orthorhombic AuYb4LiO8 (Cmmm, #65) was studied in r²SCAN shifted to the HSE06 gap, where its refractive index n along [100] at λ = 589 nm equals 2.12, its refractive index n along [010] at λ = 589 nm equals 1.98 and its RI at 589 nm (along c) equals 2.12.
tetragonal AuFr2Cl4 (P4/mmm, #123) was studied in r²SCAN+rVV10 shifted to the HSE06 gap, where its RI at 589 nm (polarization ⊥ c) equals 1.54 and its RI at 589 nm (along c) equals 1.63.
monoclinic C6H4IN3 (P2_1/c, #14) was studied in r²SCAN+rVV10 shifted to the HSE06 gap, where its n(589 nm) at 21° from c equals 1.64, its refractive index n along [010] at λ = 589 nm equals 2.21 and its refractive index n at 23° from [100] (λ = 589 nm) equals 2.26.
Within r²SCAN shifted to the HSE06 gap, orthorhombic Y2O5C (Cmcm, #63) is found to have a refractive index n along [100] at λ = 589 nm of 1.79, a refractive index n along [010] at λ = 589 nm of 1.89 and a RI at 589 nm (along c) of 1.88.
Within r²SCAN+rVV10 shifted to the HSE06 gap, trigonal CdLiKSe2 (P3m1, #156) is found to have a RI at 589 nm (polarization ⊥ c) of 2.42 and a RI at 589 nm (along c) of 2.35.
Within r²SCAN+rVV10 shifted to the HSE06 gap, orthorhombic SnZrSe3 (Pnma, #62) is found to have a refractive index n along [100] at λ = 589 nm of 3.81, a refractive index n along [010] at λ = 589 nm of 4.38 and a RI at 589 nm (along c) of 3.76.
Within r²SCAN+U shifted to the HSE06 gap, monoclinic FeHP2O7 (P2_1/c, #14) is found to have a refractive index n along [010] at λ = 589 nm of 1.72, a refractive index n at 42° from [100] (λ = 589 nm) of 1.72 and a n(589 nm) at 17° from c of 1.75.
triclinic ScPdF6 (P-1, #2) was studied in r²SCAN shifted to the HSE06 gap, where its refractive index at 589 nm nearly parallel to a* equals 1.68, its n(589 nm) at 26° from c equals 1.71 and its refractive index at 589 nm in a direction 52° from the b axis equals 1.75.
Rb4YbI6 (R-3c) was studied in r²SCAN shifted to the HSE06 gap with spin–orbit coupling, where its RI at 589 nm (polarization ⊥ c) equals 1.76 and its RI at 589 nm (along c) equals 1.77.
triclinic AuCl2 (P-1, #2) was studied in r²SCAN+rVV10 shifted to the HSE06 gap, where its refractive index n at 26° from [100] (λ = 589 nm) equals 2.65, its refractive index at 589 nm in a direction 12° from the b axis equals 2.18 and its n(589 nm) at 9° from c equals 3.54.
monoclinic ordered Hg0.5Cd0.5Se (Cm, #8) was studied in r²SCAN+rVV10 shifted to the HSE06 gap, where its n(589 nm) at 19° from c equals 2.79, its refractive index n at 47° from [100] (λ = 589 nm) equals 2.81 and its refractive index n along [010] at λ = 589 nm equals 2.81.
orthorhombic Bi3Mg6Sb (Cmc2_1, #36) was studied in r²SCAN shifted to the HSE06 gap with spin–orbit coupling, where its refractive index n along [100] at λ = 589 nm equals 4.24, its refractive index n along [010] at λ = 589 nm equals 4.20 and its RI at 589 nm (along c) equals 4.33.
orthorhombic CdLaCsTe3 (Cmcm, #63) was studied in r²SCAN+rVV10 shifted to the HSE06 gap, where its refractive index n along [100] at λ = 589 nm equals 2.82, its refractive index n along [010] at λ = 589 nm equals 2.64 and its RI at 589 nm (along c) equals 2.83.
monoclinic Zn2CdK2Te4 (C2/m, #12) was studied in r²SCAN+rVV10 shifted to the HSE06 gap, where its n(589 nm) at 34° from c equals 2.72, its refractive index n at 14° from [100] (λ = 589 nm) equals 2.84 and its refractive index n along [010] at λ = 589 nm equals 2.86.
monoclinic RuAgCsCl6 (C2, #5) was studied in r²SCAN+rVV10 shifted to the HSE06 gap, where its refractive index n along [010] at λ = 589 nm equals 0.20, its refractive index at 589 nm nearly parallel to a* equals 1.50 and its n(589 nm) at 6° from c equals 1.86.
tetragonal Bi2Ca4S (I4/mmm, #139) was studied in r²SCAN shifted to the HSE06 gap with spin–orbit coupling, where its RI at 589 nm (polarization ⊥ c) equals 3.67 and its RI at 589 nm (along c) equals 3.50.
Within r²SCAN shifted to the HSE06 gap, Na2PuO3 (C2/c) is found to have a refractive index at 589 nm for light polarized nearly perpendicular to the ab plane of 1.79, a refractive index n at 27° from [100] (λ = 589 nm) of 2.07 and a refractive index at 589 nm in a direction 27° from the b axis of 2.17.
monoclinic VOF3 (Pm, #6) was studied in r²SCAN+rVV10 shifted to the HSE06 gap, where its refractive index n at 46° from [100] (λ = 589 nm) equals 1.80, its refractive index n along [010] at λ = 589 nm equals 1.90 and its n(589 nm) at 43° from c equals 1.98.
Within r²SCAN shifted to the HSE06 gap, KCo5Se8 (C2/m) is found to have a refractive index n at 49° from [100] (λ = 589 nm) of 3.11, a n(589 nm) at 33° from c of 2.67 and a refractive index n along [010] at λ = 589 nm of 3.51.
trigonal WPaCaO6 (P-31c, #163) was studied in r²SCAN shifted to the HSE06 gap, where its RI at 589 nm (polarization ⊥ c) equals 2.65 and its RI at 589 nm (along c) equals 1.86.
Tl2TeAt4 (I4/mmm) was studied in r²SCAN+rVV10 shifted to the HSE06 gap, where its RI at 589 nm (polarization ⊥ c) equals 3.96 and its RI at 589 nm (along c) equals 2.49.
LiCaPdF6 (P42nm) was studied in r²SCAN shifted to the HSE06 gap, where its RI at 589 nm (polarization ⊥ c) equals 1.61 and its RI at 589 nm (along c) equals 1.65.
Within r²SCAN shifted to the HSE06 gap, PbZnTi2O6 (C2/c) is found to have a refractive index n at 31° from [100] (λ = 589 nm) of 2.07, a n(589 nm) at 55° from c of 2.17 and a refractive index n along [010] at λ = 589 nm of 2.19.
orthorhombic K2Nd(NO3)5·2H2O (Fdd2, #43) was studied in r²SCAN shifted to the HSE06 gap, where its refractive index n along [100] at λ = 589 nm equals 1.66, its refractive index n along [010] at λ = 589 nm equals 1.57 and its RI at 589 nm (along c) equals 1.61.